Computed values

Cs<sub>2</sub>MgI<sub>4</sub> (space group P2<sub>1</sub>/m) was studied in r²SCAN+rVV10, where its ΔH<sub>f</sub> equals -1.56 eV per atom.